crystal, symmetry, system, functional, closest C-Hf contact [Å], distance from C to the nearest ideal Hf lattice site [Å]
hafnium metal, "P6_3/mmc, hexagonal", "C interstitial defect, energetically preferred site, C with 6 neighboring Hf", r2SCAN meta-GGA, 2.24, 2.23